With PBEsol, we obtain for Fe5Pt4 (space group I4/mmm) (spins alternating (001) planes) a density of states within about 0.4 eV of the Fermi level of 1.216 states/eV per atom, a largest spin moment on one atom of 2.444 μB and an energy relative to the ferromagnetic start of 55.57 meV per Fe atom. Calculations on PuRu2Si2 (space group Fmmm) (+3.6% biaxial strain in the (001) plane, other dimensions held) with PBEsol (remark: not the ground state) yield a density of states within about 0.4 eV of the Fermi level of 1.806 states/eV per atom, a largest spin moment on one atom of 4.960 μB, an energy relative to the unstrained cell of 45.87 meV/atom and a mean in-plane stress, positive in tension of 11.87 GPa. With HSE06, we obtain for Pd8Pt4TiZr3 (space group I4/mmm) a density of states within about 0.4 eV of the Fermi level of 0.337 states/eV per atom. With LAK, we obtain for Nb5TaN6 (space group R3) a density of states within about 0.4 eV of the Fermi level of 0.289 states/eV per atom. With optB86b-vdW, we obtain for Ga3In5P8 (space group C2/m) (remark: doubtful) a density of states within about 0.4 eV of the Fermi level of 0.457 states/eV per atom. With r²SCAN, we obtain for NiBaSi (space group P2_13) (in the unit cell of BaPdSi) a density of states within about 0.4 eV of the Fermi level of 0.399 states/eV per atom. With rev-vdW-DF2, we obtain for V3WS4Te4 (space group P-6m2) a density of states within about 0.4 eV of the Fermi level of 0.616 states/eV per atom, a spin polarisation near the Fermi level of -13.49 % and a largest spin moment on one atom of 0.750 μB. Calculations on HfTi3Sn2 (space group P-6m2) with rSCAN yield a density of states within about 0.4 eV of the Fermi level of 0.771 states/eV per atom. Calculations on SnCo4Nb8Sb3 (space group Cm) with r²SCAN (remark: doubtful: a missing or small moment may come from starting with too little spin, or none) yield a density of states within about 0.4 eV of the Fermi level of 0.710 states/eV per atom. With r2SCAN+rVV10, we obtain for Ni12In3Sn (space group P4/mmm) a density of states within about 0.4 eV of the Fermi level of 0.722 states/eV per atom, a spin polarisation near the Fermi level of -45.75 % and a largest spin moment on one atom of 0.345 μB. Calculations on IrNbSi (space group Pnma) with r²SCAN yield a density of states within about 0.4 eV of the Fermi level of 0.333 states/eV per atom, a shear modulus (Hill average) of 134.1 GPa, a Young's modulus (Hill average) of 343.6 GPa, a Poisson's ratio (Hill average) of 0.282, a longitudinal speed of sound in a polycrystal of 6.135 km/s and a transverse speed of sound in a polycrystal of 3.383 km/s. With PBEsol, we obtain for Sb2AlPAs2 (space group P3m1) (at 3 GPa) a density of states within about 0.4 eV of the Fermi level of 0.324 states/eV per atom.